DFT results

CH3CH2CH2CH3 adsorbed on Ir(111)
functional: rev-vdW-DF2
ΔE_ZPE upon adsorption: -0.05 eV
net charge of the adsorbed species by Bader analysis: 0.03 e
adsorbate-induced work function change, one adsorbate per 1.03 nm²: -0.60 eV
highest harmonic wavenumber of the adsorbate: 3007 cm-1

reaction Ru(cyclo[C(CH2CH3)CCHCHCH])(dmpd)* → Ru(dmpd)* + cyclo[C(CH2CH3)CCHCHCH]* on Ru(10-15), dmpd: 2,4-dimethylpentadienyl
functional: harmonic transition-state theory on r2SCAN+rVV10//rev-vdW-DF2
remark: the same calculation in rev-vdW-DF2 missed its lab check on barriers
log10 of the forward rate coefficient in s⁻¹ at 200 °C: 1.9
log10 of the forward rate coefficient in s⁻¹ at 300 °C: 3.9
log10 of the forward rate coefficient in s⁻¹ at 400 °C: 5.4
300 °C reverse rate constant per site at unit coverages, log10(k/s⁻¹): -1.9

Si2Cl6 on the unpassivated, Ti-terminated (111) surface of TiN, coverage 1.08 per nm², reacted: split into Si2 (on Ti) and 6 × Cl (on Ti), 6 Si-Cl bonds opened
functional: vdW-DF2
remark: the same calculation in r2SCAN+rVV10 missed its lab check; other products may be lower
adsorption energy with surface reaction, referenced to the gas-phase molecule (exothermic negative): -12.20 eV

antipolar orthorhombic HfO2 (space group Pbca) in which lanthanum and cerium substitute for 12.5% and 6.25% of the cations, respectively, and 3.12% of the oxygen sites are left empty to compensate, no applied stress, one SQS realization with cell contents Hf26La4Ce2O62
functional: LDA
remark: not checked against measurements
shortest cell edge in the pseudocubic setting: 5.064 angstrom
median of the three pseudocubic lattice parameters: 5.125 angstrom
longest pseudocubic lattice parameter: 5.217 angstrom